Calculated properties

Within r²SCAN, substitutional Pb on the Sb site (Pb_Sb) in PdSbSr [#194] (on 1 of 8 sublattice sites) is found to have a D(E) averaged from about 0.4 eV below to about 0.4 eV above EF of 0.636 states/eV per atom.